Computed values

Calculations on V2MoGe [Ama2] with SevenNet-0 (machine-learned potential) yield a shear modulus (Hill average) of 56.05 GPa, a Young's modulus (Hill average) of 153.6 GPa, a Poisson's ratio (Hill average) of 0.370, a longitudinal speed of sound in a polycrystal of 5.845 km/s, a transverse speed of sound in a polycrystal of 2.655 km/s and an elastic Debye temperature of 368.7 K.

With HSE06, we obtain for Ag2LiSbS4 [I-42m] an electron effective mass of 0.28 m_e.

Calculations on C6H6IP [P21/m] (-0.8% uniaxial strain along [010]) with HSE06+D3 yield a calculated smallest direct gap of 3.863 eV.

With r2SCAN, we obtain for PtPd5 [C2/m] a calculated band gap of 0.00 eV.

With PBEsol, we obtain for tetragonal MgSc₂Ni [P4/mmm] a calculated band gap of 0.00 eV.

With MACE-MPA-0 (machine-learned potential), we obtain for Pb2Cd2S3Se [P4/mmm] a bulk modulus of 52 GPa.

With PET-OMat-S (machine-learned potential), we obtain for orthorhombic PtAu₄Cu₃ [Pmmm] (remark: without LO-TO splitting) a highest zone-center phonon of 178 cm-1.

With PBEsol, we obtain for gamma TiAl (uniaxial [001] strain of -1%) a volume of 15.7 Å³/atom.

Calculations on rhombohedral Zr₂W₃Cr [R3̄m] with r2SCAN yield a formation energy of -0.05 eV/atom.

Calculations on tetragonal BaCrS₂ [P4/nmm] (biaxially strained by +3% in the (001) plane, cell otherwise fixed) with PBEsol yield a density of states within about 0.2 eV of the Fermi level of 0.162 states/eV per atom, a spin polarisation near the Fermi level of 78.51 %, a largest spin moment on one atom of 3.423 μB, a magnetocrystalline anisotropy (positive for an easy axis) of 0.048 meV/atom, a magnetocrystalline anisotropy per volume (positive for an easy axis) of 0.314 MJ/m³ and an orbital moment of the most magnetic element of -0.023 μB.

Calculations on orthorhombic In₅GaP₅Sb [Pmm2] with GFN1-xTB (tight binding) (remark: without LO-TO splitting) yield a highest zone-center phonon of 354 cm-1.

With r2SCAN, we obtain for MnFe2PdNi2 [P4mm] an elastic constant C13 of 145.5 GPa, an elastic constant C33 of 248.3 GPa, an elastic constant C44 of 95.51 GPa, a largest spin moment on one atom of 3.855 μB, a Poisson's ratio (Hill average) of 0.320 and a longitudinal speed of sound in a polycrystal of 5.492 km/s.